BaSnP2Se8 (P-3, trigonal) by r²SCAN+rVV10 -> highest phonon frequency 463 cm-1, mean phonon frequency 158 cm-1, Debye temperature of the mean phonon frequency 304 K, widest phonon gap 151 cm-1, zero point energy 29.5 meV/atom, isochoric specific heat at 298 K 0.293 J/(g K)
BaSnV2O8 (P-3, trigonal) by r2SCAN meta-GGA -> highest phonon frequency 981 cm-1, highest longitudinal phonon frequency at gamma 980 cm-1, mean phonon frequency 381 cm-1, Debye temperature of the mean phonon frequency 732 K, widest phonon gap 275 cm-1, zero point energy 70.9 meV/atom
ZnBe3Te4 (P-43m, cubic) by r2SCAN meta-GGA -> highest phonon frequency 498 cm-1, highest longitudinal phonon frequency at gamma 498 cm-1, mean phonon frequency 235 cm-1, Debye temperature of the mean phonon frequency 450 K, widest phonon gap 169 cm-1, zero point energy 43.7 meV/atom
Sr4FePtO8 (Cmmm, orthorhombic) by r²SCAN+U (remark: may be too low, without LO-TO splitting) -> highest phonon frequency 658 cm-1
potassium trivanadate (P21/m, monoclinic) by r2SCAN meta-GGA -> highest phonon frequency 1074 cm-1, highest longitudinal phonon frequency at gamma 1074 cm-1, mean phonon frequency 399 cm-1, Debye temperature of the mean phonon frequency 765 K, widest phonon gap 175 cm-1, zero point energy 74.1 meV/atom
monoclinic Rb2KScF6 by r2SCAN meta-GGA -> highest phonon frequency 542 cm-1, highest longitudinal phonon frequency at gamma 542 cm-1, mean phonon frequency 201 cm-1, Debye temperature of the mean phonon frequency 386 K, widest phonon gap 101 cm-1, zero point energy 37.4 meV/atom
pyrochlore Er2Mn2O7 by r²SCAN+U -> highest phonon frequency 749 cm-1, mean phonon frequency 380 cm-1, Debye temperature of the mean phonon frequency 728 K, widest phonon gap 32 cm-1, zero point energy 70.6 meV/atom, isochoric specific heat at 298 K 0.366 J/(g K)
CuGaI3Br (P1) by r²SCAN+rVV10 -> highest phonon frequency 254 cm-1, highest longitudinal phonon frequency at gamma 254 cm-1, mean phonon frequency 107 cm-1, Debye temperature of the mean phonon frequency 206 K, widest phonon gap 58 cm-1, zero point energy 19.9 meV/atom